Simulation summary

- TaNbW4Mo2 (#115): PBEsol density of states within about 0.4 eV of the Fermi energy 0.439 states/eV per atom
- Zr2ZnGa3 (#166), hafnium substitutional on zirconium (Hf_Zr), 1 in every 8 substituted: MGGAC density of states within about 0.4 eV of the Fermi energy 0.428 states/eV per atom
- La2CoAl8 (#123), neutral aluminum on the lanthanum site (Al_La), 33-atom supercell: r²SCAN+rVV10+SOC density of states within about 0.4 eV of the Fermi energy 0.377 states/eV per atom
- TiRh5 (Cmmm), Mn substituting for Ti, 1 in 6: HISS density of states within about 0.4 eV of the Fermi energy 0.607 states/eV per atom, spin polarization ratio near the Fermi energy 3.88 %, total magnetization of the cell 2.068 μB, largest local spin magnetic moment μ_spin 4.373 μB
- W2SnTe3SSe2, sheet: PBEsol (remark: doubtful) density of states within about 0.4 eV of the Fermi energy 0.346 states/eV per atom, ΔE_mix vs. isostructural 2D W2SnS4Se2 and 2D W2SnTe4Se2 27.35 meV per atom
- Ti5Co6Ni (Immm): r2SCAN density of states within about 0.4 eV of the Fermi energy 0.732 states/eV per atom
- Au6Ag2Ge (#65), neutral silver on the gold site (Ag_Au) (next to 2 Ag, 7 Au and 2 Ge), 27-atom supercell: TM (remark: doubtful: the cells may differ in a second way, such as a distortion that only some of them made, so their differences needn't come from the stated change) density of states within about 0.4 eV of the Fermi energy 0.316 states/eV per atom
- Ta2VRu5 (Pbam), neutral V vacancy, 32-atom cell: LDA density of states within about 0.4 eV of the Fermi energy 0.698 states/eV per atom
- Ba6NO3F2 (C2/m): r²SCAN+D3(BJ)-ATM density of states within about 0.4 eV of the Fermi energy 0.192 states/eV per atom
- Hf4GaGeC2 (#187), fluorine substitutional on carbon (F_C), 1 in every 8 substituted: HSE06 density of states within about 0.4 eV of the Fermi energy 0.283 states/eV per atom
- MgCu3Ga2 (P63/mmc): r2SCAN density of states within about 0.4 eV of the Fermi energy 0.274 states/eV per atom
- Sc8C3N (R-3m): r2SCAN density of states within about 0.4 eV of the Fermi energy 0.584 states/eV per atom
- lanthanum titanium trioxide (#167): r2SCAN density of states within about 0.4 eV of the Fermi energy 0.480 states/eV per atom
- Co11Pd3 (#156): WC density of states within about 0.4 eV of the Fermi energy 0.936 states/eV per atom, spin polarization ratio near the Fermi energy -56.43 %, largest local spin magnetic moment μ_spin 1.731 μB
- ScPd2Ag (#123), neutral palladium on the silver site (Pd_Ag), 32-atom supercell: PBEsol density of states within about 0.4 eV of the Fermi energy 0.123 states/eV per atom
- Sr2Mg5Ag5 (#47): r2SCAN density of states within about 0.4 eV of the Fermi energy 0.483 states/eV per atom
- Na3Li3ZnNi2O6 (P31m): r2SCAN density of states within about 0.4 eV of the Fermi energy 0.167 states/eV per atom, spin polarization ratio near the Fermi energy -99.98 %, largest local spin magnetic moment μ_spin 1.553 μB, alloy formation enthalpy from the P3m1 parent compounds NaLiZnO2 and NaLiNiO2 13.14 meV per atom
- YNb2Pd9 (#123): HSE06 density of states within about 0.4 eV of the Fermi energy 0.708 states/eV per atom
- Ag4CuIn (#8), neutral copper on the silver site (Cu_Ag) (next to 8 Ag and 4 In), 36-atom supercell: r2SCAN density of states within about 0.4 eV of the Fermi energy 0.279 states/eV per atom
- CaCu5-type YbNi5, iron substitutional on nickel (Fe_Ni) (8-fold site), 1 in every 30 substituted: PBEsol (remark: doubtful) density of states within about 0.4 eV of the Fermi energy 2.746 states/eV per atom, total magnetization of the cell 15.96 μB
- CrPt6Sb (#123), neutral platinum vacancy (V_Pt) (next to 8 Pt and 4 Sb), 32-atom supercell: MS-PBEl density of states within about 0.4 eV of the Fermi energy 0.775 states/eV per atom, spin polarization ratio near the Fermi energy 38.56 %, total magnetization of the cell 13.92 μB, largest local spin magnetic moment μ_spin 3.143 μB
- Cu4Pd3In3Sn2 (#8): r2SCAN density of states within about 0.4 eV of the Fermi energy 0.368 states/eV per atom
- Ni2B (Fm-3m), neutral B vacancy, 24-atom cell: r2SCAN density of states within about 0.4 eV of the Fermi energy 0.537 states/eV per atom
- TaNb5As2P4 (#8), neutral arsenic vacancy (V_As) (site 2 of 2), 36-atom supercell: SG4 density of states within about 0.4 eV of the Fermi energy 0.375 states/eV per atom